compound & space group & functional & result \\
\hline
Zr$_{2}$BeP & P2$_{1}$/m & DFT-r2SCAN & CIELAB lightness L* 73; a* 2; b* value 2; CIELAB chroma 3 \\
Ca(XeF$_{2}$)$_{4}$(AsF$_{6}$)$_{2}$ & P2$_{1}$ & r²SCAN+rVV10 & heat of formation -1.84 eV/atom \\